{"formula": "cubic LaAlO3", "sg": "Pm-3m", "xc": "AM05", "remark": "doubtful: it includes the strain energy of another functional's geometry", "energy relative to the I4/mcm structure [meV/atom]": 5.75}
{"formula": "AlF4Tl", "sg": "P4/mmm, no. 123", "xc": "PBE", "remark": "doubtful: it includes the strain energy of another functional's geometry", "energy relative to the I4/mcm structure [meV/atom]": 0.72}
{"formula": "SrHfO3", "sg": "P4/mbm", "xc": "vdW-DF-C09", "energy relative to the I4/mcm structure [meV/atom]": 7.49}
{"formula": "cubic perovskite O3SnSr", "xc": "MACE-MPA-0 (machine-learned potential)", "energy relative to the I4/mcm structure [meV/atom]": 35.64}
{"formula": "InS", "sg": "P63mc, no. 186", "xc": "PBE", "remark": "doubtful: it includes the strain energy of another functional's geometry", "energy relative to the I4/mcm structure [meV/atom]": 142.1}
{"formula": "cubic SrRuO3", "sg": "Pm-3m", "xc": "r2SCAN", "remark": "doubtful: it includes the strain energy of another functional's geometry", "energy relative to the I4/mcm structure [meV/atom]": 19.45}
{"formula": "orthorhombic perovskite MgTiO3", "sg": "Pnma", "xc": "MACE-MPA-0 (machine-learned potential)", "energy relative to the I4/mcm structure [meV/atom]": -178.6}